Q: What does optB86b-vdW give for bilayer α-In$_2$Se$_3$ with oppositely polarized layers (tetrahedral sides outward) sliding from AbBcA BaCcB into AbBcA CbAaC registry (strain: +4% biaxial, stacking order: bottom → top, anions: uppercase) (remark: not checked against measurements; rough, as the gap is nearly or fully closed)?
A: The change in the electrostatic potential step (vacuum above minus below) is -59.4 mV and the switchable 2D polarization (half the magnitude of the change in the vertical dipole per area) is 0.263 pC/m.